Simulation summary

Task: estimate the rev-vdW-DF2 result for the point defect Cd_Ca in CaTl2O4 (Cmcm) (1 in every 6 substituted).
Answer: theoretical highest occupied to lowest unoccupied eigenvalue gap 0.000 eV

Q: What does DD-RSH-CAM give for the point defect H_O (site 2 of 4) in Ba4Ti3O10 (Fmm2) (1 in every 20 substituted)?
A: The theoretical highest occupied to lowest unoccupied eigenvalue gap is 0.000 eV.

Q: What does PBEsol give for the neutral point defect Hf_As (next to 2 Hf, 4 Pd and 2 Ti) in Hf2TiPd4As4 (P1) (33 atoms per supercell)?
A: The theoretical highest occupied to lowest unoccupied eigenvalue gap is 0.000 eV.

Task: estimate the PBEsol result for the neutral point defect Ge_Sn in SnGe9Si2 (P-4m2) (48 atoms per supercell).
Answer: theoretical highest occupied to lowest unoccupied eigenvalue gap 0.000 eV

Q: What does PBEsol give for Ga2AlAsSb2 (Pm)?
A: The theoretical highest occupied to lowest unoccupied eigenvalue gap is 0.000 eV.

Task: estimate the vdW-DF-cx result for the point defect Na_Ta (site 1 of 2) in triclinic bismuth orthotantalate (1 in every 4 substituted).
Answer: theoretical highest occupied to lowest unoccupied eigenvalue gap 1.351 eV

Task: estimate the vdW-DF-cx result for Cu2ZnGeS3Te (Cm).
Answer: theoretical highest occupied to lowest unoccupied eigenvalue gap 0.144 eV

Task: estimate the PBEsol result for the point defect Cd_Ca (11-fold site) in Ca3SiO (Imma) (1 in every 18 substituted).
Answer: theoretical highest occupied to lowest unoccupied eigenvalue gap 0.000 eV

Q: What does HSE06 give for Rh substituting for Ag in delafossite AgAlO2 (R-3m) (1 in 7)?
A: The theoretical highest occupied to lowest unoccupied eigenvalue gap is 1.161 eV, the net spin magnetic moment per cell is 0.000 μ_B and the maximum atom-resolved spin moment is 0.000 μ_B.

Task: estimate the HSE06 result for the point defect Ni_Li in antifluorite dilithium oxide (1 in every 32 substituted).
Answer: theoretical highest occupied to lowest unoccupied eigenvalue gap 2.248 eV, net spin magnetic moment per cell 1 μ_B and maximum atom-resolved spin moment 0.955 μ_B

Q: What does HSE06 give for the point defect Co_Rh in BiRhF6 (R-3) (1 in every 4 substituted)?
A: The theoretical highest occupied to lowest unoccupied eigenvalue gap is 1.355 eV, the net spin magnetic moment per cell is 4 μ_B and the maximum atom-resolved spin moment is 3.311 μ_B.

Q: What does HSE06 give for the neutral point defect Ge_Se (site 3 of 3) in Sn2Ge3S2Se3 (Cm) (30 atoms per supercell)?
A: The theoretical highest occupied to lowest unoccupied eigenvalue gap is 0.000 eV.